Simulation summary

According to r²SCAN on r²SCAN+rVV10 geometries, a surface Ni atom (bonded to 4 Si, and to O of the adsorbate; 0.1 Å above the adsorbate-free surface's top heavy atom) beside intact adsorbed EtCOOH on bare (010) surface of NiSi (space group Pnma, b < a and b < c) (0.89 nm⁻² coverage) (remark: the thin slab distorts; the surface is metastable, as it has a lower form; at best metastable, as a reacted form is lower; a bond of the surface opens) has an atoms-in-molecules (AIM) charge on Ni in the ground state of -0.29 e and a Bader charge on Ni in the core-hole state, including the charge of the hole of 0.06 e.
According to r²SCAN on r²SCAN+rVV10 geometries, a surface Ni atom (bonded to 6 Al and 3 Ni, and to C of the adsorbate; level with the adsorbate-free surface's top heavy atom) beside intact adsorbed acetone on bare NiAl(110) surface (1.08 nm⁻² coverage) has an atoms-in-molecules (AIM) charge on Ni in the ground state of -1.17 e and a Bader charge on Ni in the core-hole state, including the charge of the hole of -0.62 e.